Calculated properties

When ScMoGe (P-62m) is calculated with r2SCAN, the density is 6.76 g/cm³, the energy above competing phases is 167 meV/atom, the cohesive energy is 4.96 eV/atom and the states at Fermi level is 0.51 per eV per atom. When PbHg₈Zn₇O₁₆ (C2/m) (spin polarization neglected) is calculated with r2SCANh, the computed band gap is 1.69 eV. We ran r2SCAN on the (203) surface of CaHf2N3 (Pnma) and found that its surface energy is 1.21 J/m2. We ran r2SCAN on Ba₃Ir₂Ga (P2₁/c) and found that its density is 7.43 g/cm³, its energy above competing phases is 29 meV/atom, its cohesive energy is 4.25 eV/atom and its states at Fermi level is 0.50 per eV per atom.